When a surface Si atom (bonded to 3 Si, and to N of the adsorbate; 0.4 Å below the adsorbate-free surface's top heavy atom; one of 2 alike) beside intact adsorbed Zr(NEtMe)4 on bare (100)-oriented silicon surface with asymmetric dimers in a primitive (2×2) pattern (coverage 0.42 × 10¹⁴ cm⁻²) is calculated with PBEsol ΔSCF on r²SCAN+rVV10 geometries (remark: its lab check passed, but had no case like this; partly dissociated, with a bond stretched by over 18%), the core-level Si 2p3/2 binding energy (from the vacuum level of the adsorbate-free surface, calibrated to one measured line) is 104.74 eV and the core-level Si 2p3/2 binding-energy shift (relative to the substrate's own line) is 0.40 eV.
We ran r²SCAN ΔSCF on r²SCAN+rVV10 geometries on a Si atom (in a molecule with no bond to the surface; bonded to 4 I) of intact adsorbed SiI4 on amorphous SiO2 with 4.1 OH per nm² (coverage 0.69 per nm²) (remark: its lab check passed, but had no case like this; one small patch, and a learned potential made the glass; the surface is metastable, as it has a lower form) and found that its core-level Si 2p3/2 binding energy (from the vacuum level of the adsorbate-free surface, calibrated to one measured line) is 108.09 eV, its core-level Si 2p3/2 binding-energy shift (relative to the substrate's own line) is -0.77 eV, its initial-state part of the Si 2p3/2 shift (relative to the substrate's own line) is 0.69 eV and its final-state (screening) part of the Si 2p3/2 shift (relative to the substrate's own line) is -1.46 eV.